Computed values

Co1 Ir1 Ti1 Zn1 [F-43m]
functional: DFT (r2SCAN)
zinc 3d occupation number per atom: 9.9
normalized first moment of the occupied Zn 3d projected density of states about EF: -7.09 eV

Ru5RhAl6 [Cmmm]
functional: DFT (r2SCAN)
electronic density of states at the Fermi level N(EF): 0.68 per eV per atom